{"formula": "single-layer WS2 with an amorphous HfO2 overlayer", "case": "O atom (bonded to 3 Hf at 2.04 to 2.23 Å; 4.4 Å from the defect's centre; 6.6 Å into the amorphous HfO2 from the interface) at an O vacancy (charge +2; 5.2 Å into the amorphous HfO2 from the interface) in a stack", "xc": "PBEsol ΔSCF on HSE06+D3(BJ) geometries", "remark": "atoms' shifts narrowly missed their lab check; one small model of the interface; includes a wider rearrangement of the stack", "core-level O 1s binding-energy shift (relative to the mean line inside the amorphous HfO2 without the defect) [eV]": 0.25, "initial-state part of the O 1s shift (relative to the mean line inside the amorphous HfO2 without the defect) [eV]": 0.29, "final-state (screening) part of the O 1s shift (relative to the mean line inside the amorphous HfO2 without the defect) [eV]": -0.04}
{"formula": "non-crystalline SiO2 layer over a non-crystalline InGaZnO4 underlayer", "case": "O atom (bonded to 1 Ga at 1.82 Å and 2 Zn at 2.00 to 2.05 Å; 2.6 Å from the defect's centre; 6.8 Å into the amorphous InGaZnO4 from the interface) at W on Ga's site with added H (charge +3; spin moment 1 μB; 6.8 Å into the amorphous InGaZnO4 from the interface) in a stack", "xc": "r2SCAN ΔSCF on HSE06 geometries", "remark": "atoms' shifts narrowly missed their lab check; one small model of the interface; the mean of any spin-split line; includes a wider rearrangement of the stack; an unsure alignment", "core-level O 1s binding-energy shift (relative to the mean line inside the amorphous InGaZnO4 without the defect) [eV]": 0.85}
{"formula": "cubic yttrium oxide", "sg": "Ia-3, No. 206", "case": "Si_Y–Hf_Y complex, charge 0, on the Y site with 6 O at 2.25 to 2.33 Å, atom: O with 1 Hf at 2.05 Å and 2 Y at 2.17 to 2.19 Å, 2.1 Å from the defect", "xc": "r2SCAN ΔSCF", "remark": "such values missed their lab check", "core-level O 1s binding-energy shift (relative to the perfect crystal) [eV]": -0.34, "initial-state part of the O 1s shift (relative to the perfect crystal) [eV]": -0.38, "final-state (screening) part of the O 1s shift (relative to the perfect crystal) [eV]": 0.04}
{"formula": "amorphous In-Ga-Zn oxide (In:Ga:Zn = 5:1:6)", "case": "O atom (of a hydroxyl; neighbours Zn at 2.06 Å (which has 4 O), Zn at 2.31 Å (5 O), In at 2.42 Å (6 O); H at 0.971 Å; 0.97 Å from the defect) at an O vacancy holding two H (charge +2; as one H on metal and a hydroxyl; the missing O was bonded to 4 Zn; nearest metals Zn at 1.9 Å, Zn at 1.9 Å, Zn at 2.0 Å, Zn at 2.0 Å and Ga at 3.6 Å)", "xc": "r2SCAN ΔSCF", "remark": "a learned potential made the glass; without the cell's charged background, about 0.2 eV higher per unit of positive charge", "core-level O 1s binding-energy shift (relative to its element's mean in the defect-free film) [eV]": 1.48}
{"formula": "clean (110) surface of tungsten", "case": "O atom (in C11H10Co2O5; bonded to C, and to 3 W of the surface) of the adsorbed product of the step CCTBA → CO* + C11H10Co2O5* (CCTBA dissociates at its Co-C bond), adsorbate coverage of 0.88 per nm²", "xc": "r2SCAN ΔSCF on r2SCAN+rVV10 geometries", "remark": "not checked against measurements; the product may have lower forms", "core-level O 1s binding-energy shift (relative to O bonded to C in gaseous CCTBA, after adding the adsorbate-free surface's work function) [eV]": -2.47, "initial-state part of the O 1s shift (relative to O bonded to C in gaseous CCTBA, after adding the adsorbate-free surface's work function) [eV]": 0.74, "final-state (screening) part of the O 1s shift (relative to O bonded to C in gaseous CCTBA, after adding the adsorbate-free surface's work function) [eV]": -3.21}
{"formula": "amorphous HfO2 capacitor with TaN(001) electrodes and 4.8 excess O atoms per nm²", "case": "added O atom (bonded to 1 Ta at 2.02 Å and 2 Hf at 2.12 Å; 1.9 Å into the amorphous HfO2 from the electrode's outer plane) at interstitial O (1.9 Å into the amorphous HfO2 from the electrode's outer plane) in a stack", "xc": "PBEsol ΔSCF on r2SCAN geometries", "remark": "atoms' shifts narrowly missed their lab check; one small model of the interface; the stack has a lower, rebuilt form; includes a wider rearrangement of the stack; the shift's zero is unsure by a few tenths of an eV", "core-level O 1s binding-energy shift (relative to the mean line 3 to 5.5 Å from the metal in the amorphous HfO2 without the defect) [eV]": -0.89, "initial-state part of the O 1s shift (relative to the mean line 3 to 5.5 Å from the metal in the amorphous HfO2 without the defect) [eV]": -0.56, "final-state (screening) part of the O 1s shift (relative to the mean line 3 to 5.5 Å from the metal in the amorphous HfO2 without the defect) [eV]": -0.33}
{"formula": "amorphous phase of In-Ga-Zn-O with 1:1:2 cation stoichiometry", "case": "O atom (neighbours Ga at 1.86 Å (which has 4 O), Zn at 1.91 Å (4 O), In at 2.03 Å (5 O); 2.88 Å from the defect) at an O vacancy holding one H (charge -1; as H on metal; the missing O was bonded to 1 In, 1 Ga and 2 Zn; nearest metals In at 1.6 Å, Ga at 1.6 Å, Zn at 2.5 Å, Ga at 2.9 Å and Zn at 2.9 Å)", "xc": "r2SCAN ΔSCF", "remark": "not checked against measurements; a learned potential made the glass; metals trap two of the electrons, and in HSE06 such forms are almost never as stable as charge +1; without the cell's charged background, about 0.2 eV higher per unit of positive charge", "core-level O 1s binding-energy shift (relative to its element's mean in the defect-free film) [eV]": -0.27}
{"formula": "bare (001) surface of C54-TiSi2", "case": "O atom (bonded to S, and to Ti of the surface) of intact adsorbed SO2, adsorbate coverage of 0.64 per nm²", "xc": "RPBE ΔSCF on r2SCAN+rVV10 geometries", "remark": "not checked against measurements; the thin slab distorts; the surface is metastable, as it has a lower form; at best metastable, as a reacted form is lower", "core-level O 1s binding-energy shift (relative to O bonded to S in gaseous SO2, after adding the adsorbate-free surface's work function) [eV]": -4.60}
{"formula": "orthorhombic Hf0.5Zr0.5O2 capacitor with TiN(111) electrodes", "case": "O atom (bonded to 1 Zr at 2.02 Å and 3 Ti at 2.07 to 2.12 Å; 2.9 Å from the defect's centre; 1.1 Å outside the electrode's outer plane that the polarization points towards) at Cl on O's site (1.6 Å into the orthorhombic Hf0.5Zr0.5O2 from the electrode's outer plane that the polarization points towards) in a stack", "xc": "PBEsol ΔSCF on r2SCAN geometries", "remark": "atoms' shifts narrowly missed their lab check; one small model of the interface; includes a wider rearrangement of the stack; atoms move off their sites; the stack's own moments are left out; the shift's zero is unsure by a few tenths of an eV", "core-level O 1s binding-energy shift (relative to the mean line 3 to 5.5 Å from the metal in the orthorhombic Hf0.5Zr0.5O2 without the defect) [eV]": -0.27, "initial-state part of the O 1s shift (relative to the mean line 3 to 5.5 Å from the metal in the orthorhombic Hf0.5Zr0.5O2 without the defect) [eV]": 0.10, "final-state (screening) part of the O 1s shift (relative to the mean line 3 to 5.5 Å from the metal in the orthorhombic Hf0.5Zr0.5O2 without the defect) [eV]": -0.37}
{"formula": "amorphous phase of In-Ga-Zn-O with 2:1:3 cation stoichiometry", "case": "O atom (neighbours Ga at 1.86 Å (which has 4 O), Zn at 2.00 Å (4 O), In at 2.17 Å (6 O), In at 2.57 Å (4 O); 3.58 Å from the defect) at an O vacancy holding one H (charge -1; as H on metal; the missing O was bonded to 1 In and 2 Zn; nearest metals Zn at 1.2 Å, In at 1.8 Å, Zn at 2.0 Å, Zn at 3.2 Å and Zn at 3.3 Å)", "xc": "HSE06 ΔSCF on r2SCAN geometries", "remark": "not checked against measurements; a learned potential made the glass; it may ionize in a larger cell; metals trap two of the electrons, and in HSE06 such forms are almost never as stable as charge +1; without the cell's charged background, about 0.2 eV higher per unit of positive charge", "core-level O 1s binding-energy shift (relative to its element's mean in the defect-free film) [eV]": -0.03}
{"formula": "amorphous HfO2 between Ti3AlC(001) electrodes", "case": "O atom (bonded to 1 Ti at 1.98 Å and 2 Hf at 2.02 to 2.06 Å; 4.1 Å from the defect's centre; 2.0 Å into the amorphous HfO2 from the electrode's outer plane) at O on C's site (2.0 Å into the electrode from the electrode's outer plane) in a stack", "xc": "LAK ΔSCF on r2SCAN geometries", "remark": "atoms' shifts narrowly missed their lab check; one small model of the interface; the stack's own moments are left out; the shift's zero is unsure by a few tenths of an eV", "core-level O 1s binding-energy shift (relative to the mean line 3 to 5.5 Å from the metal in the amorphous HfO2 without the defect) [eV]": -0.53}
{"formula": "layer of (001)-oriented m-HfO2 with an amorphous SiO2 underlayer", "case": "O atom (bonded to 1 H at 0.96 Å and 2 Hf at 2.12 to 2.16 Å; bonded to the added H; 0.2 Å into the monoclinic HfO2 from the interface) at an O vacancy with added 2 H (charge +4; 0.1 Å into the amorphous SiO2 from the interface) in a stack", "xc": "HSE06 ΔSCF", "remark": "atoms' shifts narrowly missed their lab check; one small model of the interface; the passivant doesn't stay bonded at the defect", "core-level O 1s binding-energy shift (relative to the mean line inside the monoclinic HfO2 without the defect) [eV]": 3.38}
{"formula": "amorphous ZrO2 on amorphous Al2O3", "case": "O atom (bonded to 4 Zr at 2.13 to 2.27 Å; 2.3 Å from the defect's centre; 4.2 Å into the amorphous ZrO2 from the interface) at an O vacancy (charge 0; 5.5 Å into the amorphous ZrO2 from the interface) in a stack", "xc": "HSE06 ΔSCF", "remark": "atoms' shifts narrowly missed their lab check; one small model of the interface", "core-level O 1s binding-energy shift (relative to the same atom without the defect) [eV]": -0.06}
{"formula": "m-hafnium oxide", "case": "Cu_i–Ca_Hf complex, charge -3, atom: O with 2 Hf at 2.05 to 2.06 Å, 1 Cu at 2.07 Å, 1 Ca at 2.28 Å and 1 O at 2.51 Å, 2.1 Å from the defect", "xc": "PBEsol ΔSCF on r2SCAN geometries", "remark": "such values missed their lab check", "core-level O 1s binding-energy shift (relative to the same site in the perfect crystal) [eV]": -1.24, "core-level O 1s binding-energy shift (relative to the mean over O's sites in the perfect crystal) [eV]": -1.48}
{"formula": "SiO2 on Si(001) (model 3)", "case": "O atom (bonded to 2 Si at 1.61 to 1.62 Å with an angle of 155°; 4.2 Å from the defect's centre; 0.3 Å into the amorphous SiO2 from the interface) at a Si vacancy with added 4 H (charge 0; 3.4 Å into the Si from the interface) in a stack", "xc": "r2SCAN ΔSCF on HSE06 geometries", "remark": "atoms' shifts narrowly missed their lab check; one small model of the interface", "core-level O 1s binding-energy shift (relative to the same atom without the defect) [eV]": 0.03}
{"formula": "amorphous Ga-Zn-O with Ga:Zn = 1:5", "case": "O atom (neighbours Zn at 1.97 Å (which has 4 O), Zn at 1.97 Å (5 O), Zn at 1.98 Å (4 O), Zn at 2.05 Å (5 O); 2.53 Å from the defect) at interstitial H (charge -1; as H on metal; nearest metals Zn at 1.6 Å, Zn at 1.7 Å, Zn at 2.7 Å, Zn at 2.9 Å and Zn at 3.0 Å)", "xc": "LAK ΔSCF on r2SCAN geometries", "remark": "not checked against measurements; a learned potential made the glass; usually not the lowest form at this charge; includes a lasting rearrangement of the glass; without the cell's charged background, about 0.2 eV higher per unit of positive charge", "core-level O 1s binding-energy shift (relative to its element's mean in the defect-free film) [eV]": -1.01}
{"formula": "non-crystalline HfO2 layer over a non-crystalline In3GaZn2O8 underlayer", "case": "O atom (bonded to 1 H at 0.97 Å, 2 Hf at 2.16 to 2.27 Å and 1 Zn at 2.19 Å; bonded to the added H; 1.0 Å into the amorphous HfO2 from the interface) at an O vacancy with added 2 H (charge +4; 0.7 Å into the amorphous HfO2 from the interface) in a stack", "xc": "PBEsol ΔSCF on HSE06 geometries", "remark": "atoms' shifts narrowly missed their lab check; one small model of the interface; includes a wider rearrangement of the stack; the passivant doesn't stay bonded at the defect", "core-level O 1s binding-energy shift (relative to the same atom without the defect) [eV]": 2.61, "initial-state part of the O 1s shift (relative to the same atom without the defect) [eV]": 1.86, "final-state (screening) part of the O 1s shift (relative to the same atom without the defect) [eV]": 0.75}
{"formula": "amorphous In-Ga-O with In:Ga = 1:2", "case": "O atom (neighbours Ga at 1.78 Å (which has 4 O), In at 2.14 Å (4 O), In at 2.16 Å (6 O); 2.72 Å from the defect) at an O vacancy holding one H (charge -1; as H on metal; the missing O was bonded to 3 Ga; nearest metals Ga at 1.6 Å, In at 2.2 Å, Ga at 2.3 Å, Ga at 2.9 Å and Ga at 3.4 Å)", "xc": "r2SCAN ΔSCF", "remark": "not checked against measurements; a learned potential made the glass; metals trap two of the electrons, and in HSE06 such forms are almost never as stable as charge +1; without the cell's charged background, about 0.2 eV higher per unit of positive charge", "core-level O 1s binding-energy shift (relative to its element's mean in the defect-free film) [eV]": -0.93}
{"formula": "(0001) surface of β-Si3N4 with NH2 and NH coverages of 6.0 and 6.0 nm⁻²", "case": "O atom (in Cl2OV; bonded to V) of the adsorbed product of the step N-H* + VOCl3 → N-VOCl2* + HCl, adsorbate coverage of 0.67 per nm²", "xc": "PBEsol ΔSCF on r2SCAN+rVV10 geometries", "remark": "not checked against measurements; the product may have lower forms; less sure, as electrons probably drifted into a level that the hole pulls down", "core-level O 1s binding-energy shift (relative to O bonded to V in gaseous VOCl3) [eV]": -3.48}
{"formula": "amorphous In-Zn-O with In:Zn = 2:1", "case": "O atom (neighbours In at 2.06 Å (which has 5 O), In at 2.18 Å (6 O), In at 2.19 Å (5 O), In at 2.25 Å (5 O); 2.39 Å from the defect) at an O vacancy holding two H (charge 0; as two H on metals; the missing O was bonded to 4 In; nearest metals In at 1.9 Å, In at 2.1 Å, In at 2.4 Å, In at 2.6 Å and In at 3.4 Å)", "xc": "LAK ΔSCF on r2SCAN geometries", "remark": "not checked against measurements; a learned potential made the glass", "core-level O 1s binding-energy shift (relative to its element's mean in the defect-free film) [eV]": 0.31}
{"formula": "α-cristobalite SiO2(101) with 4.9 single silanols per nm²", "case": "O atom (in H3O2Si; bonded to O and Si) of the adsorbed product of the step O-SiH3* + H2O2 → O-SiH2(OOH)* + H2 (earlier: SiH3(NiPr2) binds at O-H and loses NiPr2 as HNiPr2), coverage 0.61 per nm²", "xc": "HSE06 ΔSCF on r2SCAN+rVV10 geometries", "remark": "not checked against measurements; the product may have lower forms; less sure, as electrons probably drifted into a level that the hole pulls down", "core-level O 1s binding-energy shift (relative to O bonded to H and O in gaseous H2O2) [eV]": -1.69}
{"formula": "monoclinic zirconia", "case": "Si_Zr–Cl_O complex, charge +1, on the O site with 3 Zr at 2.05 to 2.16 Å, atom: O with 1 Si at 1.71 Å and 3 Zr at 2.14 to 2.32 Å, 1.7 Å from the defect", "xc": "HSE06 ΔSCF on r2SCAN geometries", "remark": "such values missed their lab check", "core-level O 1s binding-energy shift (relative to the same site in the perfect crystal) [eV]": 1.05, "core-level O 1s binding-energy shift (relative to the mean over O's sites in the perfect crystal) [eV]": 1.30}
{"formula": "amorphous In-Ga-Zn oxide (In:Ga:Zn = 1:2:1)", "case": "O atom (neighbours In at 2.14 Å (which has 5 O), In at 2.17 Å (6 O), Zn at 2.18 Å (5 O), In at 2.19 Å (6 O); 2.9 Å from the defect) at an O vacancy holding one H (charge +1; as H on metal; the missing O was bonded to 1 In and 2 Ga; nearest metals Ga at 1.7 Å, In at 2.7 Å, Ga at 2.9 Å, Ga at 3.0 Å and Zn at 3.1 Å)", "xc": "LAK ΔSCF on r2SCAN geometries", "remark": "not checked against measurements; a learned potential made the glass; without the cell's charged background, about 0.2 eV higher per unit of positive charge", "core-level O 1s binding-energy shift (relative to its element's mean in the defect-free film) [eV]": -0.93}
{"formula": "SiO2 on the polar planes of GaN", "case": "added O atom (bonded to 3 Ga at 1.89 to 1.90 Å; 1.0 Å into the GaN from the interface at the N face (000-1) of GaN) at an N dangling bond (backed by three Ga) with O in place of the N (charge 0; 1.0 Å into the GaN from the interface at the N face (000-1) of GaN) in a stack", "xc": "HSE06 ΔSCF", "remark": "atoms' shifts narrowly missed their lab check; one small model of the interface; includes this model's interface dipole", "core-level O 1s binding-energy shift (relative to the mean line inside the amorphous SiO2 without the defect) [eV]": -0.48}